Crystal	Symmetry	System	Method	Remark	Surface energy [J/m²]
Sc4AsTe4 (010) surface	C2/m	6.0 Å thick film	HSE06	doubtful: it includes the strain energy of another functional's geometry	0.82
Ca6NiSb2	P-62m	(10-10) surface, 21.4 Å film	MS-PBEl	doubtful: it includes the strain energy of another functional's geometry	0.51
AuCuZn2 (100) surface	Pmmn	8.8 Å thick film	r²SCAN	-	1.01
BaCaZn (110) surface	P4/mmm	8.2 Å thick film	r²SCAN+SOC	doubtful: it includes the strain energy of another functional's geometry	0.46
TaCu5 (101) surface	P4/mmm	5.2 Å thick film	ADP (force field)	-	1.79
MnAuAg	I4mm	(110) surface, 11.8 Å film	MS-PBEl	doubtful: it includes the strain energy of another functional's geometry	1.00
Ag2GeSSe2	Cmc21	(010) surface, 10.7 Å film	HSE06	-	0.20
Ti2CAs	R-3m	(11-20) surface, 6.3 Å film	r²SCAN+SOC	doubtful: it includes the strain energy of another functional's geometry	1.93
SrMgSi (100) surface	Pnma	15.5 Å thick film	r²SCAN	-	1.19
InGa3N2As2 (010) surface	Cm	9.0 Å thick film	r²SCAN+D3(BJ)	-	-0.01
YAgSnTe3	P21/m	(001) surface, 9.4 Å film	HSE06	-	0.27
Zn2InSb2 (11-20) surface	P-3m1	6.5 Å thick film	SevenNet-0 (machine-learned potential)	-	0.30